Calculated properties

* rhombohedral perovskite lanthanum aluminate, Mo_Al center: r2SCAN net atomic charge of Mo from Bader analysis, defect charge state +3 2.87 e, net atomic charge of Mo from Bader analysis, defect charge state +2 2.59 e, net atomic charge of Mo from Bader analysis, defect charge state +1 2.27 e, net atomic charge of Mo from Bader analysis, defect charge state 0 1.92 e, net atomic charge of Mo from Bader analysis, defect charge state -1 1.57 e